Computed values

Calculations on Ca7Cu17O24 (Pm) with DFT-r2SCAN yield a magnetic moment of 0.02 μB per atom.
Calculations on ZrPd15In4 (P4/mmm) with DFT-r2SCAN yield a real part of the dielectric function at 633 nm of -8.0 and an ε2 at 633 nm of 34.
With DFT-r2SCAN, we obtain for Ti2Zn2GaAl (P-6m2) an absorption cross section per unit volume of a small sphere in water from 400 to 700 nm of 13 μm²/μm³ and an absorption cross section per unit volume of a small sphere in water from 700 to 1350 nm of 5.9 μm²/μm³.
With DFT-r2SCAN, we obtain for Ba4Pt3Ag (Pmm2, No. 25) a wavelength of the reflectance dip of 580 nm and a reflectivity at the dip of 40 %.
With DFT-r2SCAN, we obtain for BaIr2Sn2 (P4/nmm, No. 129) a worst-axis resistivity scaling figure of merit ρ0 × λ of 71.5 ×10⁻¹⁶ Ω m².
Calculations on NpS3 (neptunium trisulfide) (P21/m, No. 11) with r2SCAN+rVV10 yield a calculated band gap of the insulating spin channel of 2.06 eV.
With DFT-r2SCAN, we obtain for antiperovskite Lu3AlC a zz component of the Lu electric-field-gradient tensor in its principal axis system of -53.3 ×10²¹ V/m², a ηQ(Lu) of 0.00, an absolute value of eQV_zz/h at the lutetium nucleus of 4500 MHz, a highest zero-field quadrupole resonance frequency of the Lu nuclei of 964 MHz, a zz component of the Al electric-field-gradient tensor in its principal axis system of 0.00 ×10²¹ V/m² and a zz component of the C electric-field-gradient tensor in its principal axis system of 0.00 ×10²¹ V/m².
Calculations on Mg2CoIr5B2 (P4/mbm, No. 127) with DFT-r2SCAN (remark: metallic, and in good metals electrons carry most of the heat) yield a B/G of 2.29, a compressional wave velocity of 5.14 km s⁻¹, a transverse speed of sound of 2.70 km s⁻¹, a mean sound velocity vm of 3.02 km s⁻¹, a TD of 385 K and a κ_min of 1.1 W m-1 K-1.
Calculations on Ca(NH3BH3)2(BH4)2 (Aea2, No. 41) with r2SCAN+rVV10 shifted to the HSE06 gap yield a RI (long-wavelength limit) of 1.61, an electronic contribution to the dielectric constant of 2.61, a n at 589 nm of 1.63, a long-wavelength Δn of 0.028, a refractive-index anisotropy at 589 nm of 0.030 and a Vd of 50.
With DFT-r2SCAN, we obtain for VNiRuRh (Pmmm, No. 47) a C11 of 367 GPa, a C12 of 237 GPa, a C13 of 214 GPa, a C22 of 411 GPa, a C23 of 177 GPa and a C33 of 428 GPa.
With r2SCAN+rVV10, we obtain for NaCu2PaCl8 (P-1, No. 2) an electron effective mass mn* (density of states) of 30 m_e, an electron effective density of states (Nc) at room temperature of 4.1e+21 cm^-3, an E_CB2 − E_CB1 of 0.21 eV, an effective mass (holes) of 6.4 m_e, a hole effective mass parallel to the layers of 7.2 m_e and a mh* (DOS) of 9.5 m_e.
With r2SCAN + spin-orbit coupling, we obtain for Ti5Pd6Sn (Immm, No. 71) a MAE density of 0.18 MJ/m³, a MCA energy of 0.042 meV per magnetic atom, a magnetic anisotropy field HK of 1.5 T, a dimensionless magnetic hardness (κ) of 1.57, a theoretical maximum energy product of 18 kJ/m³ and a magnetic polarization J (spin only) of 0.30 T.